{"compound": "4H-SiC", "space_group": "P63mc", "system": "Si on C's site next to interstitial O, on the quasi-cubic site of C, net spin 1 μB at charge +1 and 0 μB at charge 0", "method": "DD-r2SCAN + one-dimensional multiphonon theory with HSE06 coupling", "remark": "one charge is never the lowest (negative U); other routes probably dominate; such values missed their lab check badly, and real capture can be far faster", "direct NMP electron capture cross section, 300 K, charge state +1 [cm²]": 1.1e-19}